{"compound": "Al2 As1 In4 P3 Sb2", "space_group": "R3", "system": "ε_biax = -1.5% in the (10-10) plane", "method": "vdW-DF2", "E_strain [meV per atom]": 3.618, "mean in-plane stress σ∥ (positive = tensile) [GPa]": -1.313}
{"compound": "Pb6CdSnSe8", "space_group": "P2/m", "system": "-1.5% uniaxial strain along [100]", "method": "r2SCAN", "E_strain [meV per atom]": 1.157, "longitudinal stress in uniaxial tension (+) or compression (−) [GPa]": -0.831}
{"compound": "Se10 Sn3 Zr2", "space_group": "C2/m", "system": "-0.8% uniaxial strain parallel to [010]", "method": "r2SCAN+D3(BJ)", "E_strain [meV per atom]": 0.595, "longitudinal stress in uniaxial tension (+) or compression (−) [GPa]": -0.882}
{"compound": "normal spinel magnesium aluminum oxide", "system": "ε_biax = -1.5% in the (110) plane, all other strains zero", "method": "rigid-ion Morse (force field)", "E_strain [meV per atom]": 6.650, "mean in-plane stress σ∥ (positive = tensile) [GPa]": -7.805}
{"compound": "Al2 Mo1 Ti3", "space_group": "P-3m1", "system": "-1.5% uniaxial strain parallel to [0001]", "method": "EAM (force field)", "E_strain [meV per atom]": 1.984, "longitudinal stress in uniaxial tension (+) or compression (−) [GPa]": -2.404}
{"compound": "Cd3 Ge1 S3 Te1", "space_group": "Amm2", "system": "ε_biax = -4.5% in the (001) plane, all other strains zero", "method": "r2SCAN", "remark": "doubtful: two programs disagree under PBEsol", "E_strain [meV per atom]": 39.34}
{"compound": "Cu3Au-type Pt3In", "system": "-1.6% uniaxial strain parallel to [110]", "method": "PET-OMAD-S (machine-learned potential)", "E_strain [meV per atom]": 2.482, "longitudinal stress in uniaxial tension (+) or compression (−) [GPa]": -3.237}
{"compound": "Hg4 Se4 Te1 Zn1", "space_group": "Imm2", "system": "ε_biax = +2% in the (001) plane", "method": "SevenNet-l3i5 (machine-learned potential)", "E_strain [meV per atom]": 2.804, "mean in-plane stress σ∥ (positive = tensile) [GPa]": 0.733}
{"compound": "Al2 Ga5 P3 Sb4", "space_group": "R3m", "system": "ε_biax = +3% in the (0001) plane, all other strains zero", "method": "r2SCAN", "E_strain [meV per atom]": 20.34, "mean in-plane stress σ∥ (positive = tensile) [GPa]": 4.118}
{"compound": "CaAg2Ge2", "space_group": "I4/mmm", "system": "+3% biaxial strain in the (001) plane", "method": "PET-OMAD-S (machine-learned potential)", "E_strain [meV per atom]": 9.393, "mean in-plane stress σ∥ (positive = tensile) [GPa]": 2.280}
{"compound": "Co1 Fe6 Mn1", "space_group": "P4/mmm", "system": "-0.75% uniaxial strain parallel to [001]", "method": "MEAM (force field)", "E_strain [meV per atom]": 0.279, "longitudinal stress in uniaxial tension (+) or compression (−) [GPa]": -1.035}
{"compound": "RbPrS2", "space_group": "R-3m", "system": "+1.5% biaxial strain in the (0001) plane", "method": "PET-OMat-S (machine-learned potential)", "E_strain [meV per atom]": 3.571, "mean in-plane stress σ∥ (positive = tensile) [GPa]": 1.238}
{"compound": "Ni1 Pd4 Ru4", "space_group": "I4/mmm", "system": "uniaxial strain ∥ [001]: +3%, transverse dimensions constant", "method": "MACE-MPA-0 (machine-learned potential)", "E_strain [meV per atom]": 11.54, "longitudinal stress in uniaxial tension (+) or compression (−) [GPa]": 8.347}
{"compound": "Hg4 Se1 Te4 Zn1", "space_group": "R3m", "system": "-0.5% uniaxial strain parallel to [0001]", "method": "r2SCAN", "E_strain [meV per atom]": 0.151, "longitudinal stress in uniaxial tension (+) or compression (−) [GPa]": -0.282}
{"compound": "Gd1 Ge2 Mn1 Ru1", "space_group": "I-4m2", "system": "ε_biax = +3% in the (001) plane", "method": "PET-OMat-S (machine-learned potential)", "E_strain [meV per atom]": 13.94, "mean in-plane stress σ∥ (positive = tensile) [GPa]": 4.046}
{"compound": "As3 Bi1 Se6", "space_group": "P21/m", "system": "ε_biax = -1.5% in the (001) plane", "method": "PET-MAD-S 1.6 (machine-learned potential)", "E_strain [meV per atom]": 2.273, "mean in-plane stress σ∥ (positive = tensile) [GPa]": -0.864}
{"compound": "Fe2 Ni3 Pd3", "space_group": "Pmmm", "system": "ε_biax = -3% in the (001) plane, all other strains zero", "method": "LDA", "E_strain [meV per atom]": 37.19, "mean in-plane stress σ∥ (positive = tensile) [GPa]": -17.89}
{"compound": "C2 N4 O4 Te3", "space_group": "C2/c", "system": "uniaxial strain ∥ [010]: +2.4%, transverse dimensions constant", "method": "rVV10", "E_strain [meV per atom]": 1.774, "longitudinal stress in uniaxial tension (+) or compression (−) [GPa]": 1.319}
{"compound": "Cs1 Hg1 N3 O6", "space_group": "R3", "system": "ε_biax = -4.5% in the (0001) plane, all other strains zero", "method": "PBEsol", "E_strain [meV per atom]": 15.55, "mean in-plane stress σ∥ (positive = tensile) [GPa]": -3.728}
{"compound": "Al3 Ni2 Ru4 Si1 Ti2", "space_group": "I4mm", "system": "ε_biax = -3% in the (001) plane, all other strains zero", "method": "PET-OMat-S (machine-learned potential)", "E_strain [meV per atom]": 37.19, "mean in-plane stress σ∥ (positive = tensile) [GPa]": -15.83}
{"compound": "As3 Ga4 In3 P4", "space_group": "R3m", "system": "ε_biax = -4.5% in the (0001) plane", "method": "r2SCAN", "E_strain [meV per atom]": 51.63, "mean in-plane stress σ∥ (positive = tensile) [GPa]": -8.248}
{"compound": "Pb3Ge5Se2Te6", "space_group": "Cm", "system": "+1% uniaxial strain along [100]", "method": "PBEsol", "E_strain [meV per atom]": 0.325, "longitudinal stress in uniaxial tension (+) or compression (−) [GPa]": 0.394}
{"compound": "Co1 Fe1 I1 P1", "system": "2D sheet, under an in-plane biaxial strain of +3%", "method": "r2SCAN", "remark": "doubtful", "E_strain [meV per atom]": 19.04, "average in-plane stress (tensile positive) [N/m]": 2.774}
{"compound": "B2 Ce1 Co3", "space_group": "P6/mmm", "system": "ε_biax = +3% in the (0001) plane", "method": "PET-OMat-S (machine-learned potential)", "E_strain [meV per atom]": 13.42, "mean in-plane stress σ∥ (positive = tensile) [GPa]": 6.037}